Computed values

Crystal  Case  Method  Remark  Adsorbed-product state energy with respect to the isolated reactants [eV]
OH-terminated amorphous HfO<sub>2</sub> (6.7 OH nm⁻²)  reaction O-H* + ZrCp(NMe2)3 → O-Zr(C5H5)(NMe2)2* + HNMe2 (ZrCp(NMe2)3 = (cyclopentadienyl)tris(dimethylamido)zirconium) at a full inhibitor layer of (dimethylamino)trimethylsilane (bound by SiMe3(NMe2) + H* → SiC3H9* + C2H7N; 2.5 per nm²), less one molecule per cell,, 1.19 nm² cell  r2SCAN+rVV10  not checked against measurements; one patch of a glass that a learned potential made  -1.15